Simulation summary

* BaAu5(11-21) slab (space group P6/mmm, No. 191), top layer BaAu4, then Au: r2SCAN meta-GGA work function 3.73 eV